Calculated properties

Formula, Case, Theory, Remark, Preferred charge state for a Fermi level at the valence band top of amorphous Hf0.5Zr0.5O2 [e], Thermodynamically stable charge state for EF at the a-Hf0.5Zr0.5O2 CBM [e]
O vacancy decorated with 2 H atoms near the amorphous Hf0.5Zr0.5O2/amorphous SiO2 interface, "1.2 Å deep in a-Hf0.5Zr0.5O2, measured from interface 1", r²SCAN, one site in one model; shallow levels aren't counted; the passivant doesn't stay bonded at the defect; a nearby site is lower; a lower state of another sort isn't counted; its depth differs with its charge, 4, 2